Computed values

Compound	System	Theory	Remark	Result
Si dangling bond (backed by three N) with the Si replaced by As, near the interface of Si₃N₄ on the polar faces of GaN	5.1 Å into amorphous Si₃N₄ from interface 2 (N face, (000-1), of GaN)	hybrid DFT (HSE06)	one site in one model; this method missed its lab check	isotropic 75As hyperfine parameter at the most spin-polarized atom in charge state -1 -10.5 MHz
Si on Ga's site with added H near the interface of Al2O3 on cation-terminated In0.5Ga0.5As(001)	3.7 Å beneath interface 1 in In₀.₅Ga₀.₅As, upper cation-terminated (001) In₀.₅Ga₀.₅As–Al₂O₃ interface	hybrid DFT (HSE06)	one site in one model; this method missed its lab check	isotropic 75As hyperfine parameter at the most spin-polarized atom in charge state +1 188.0 MHz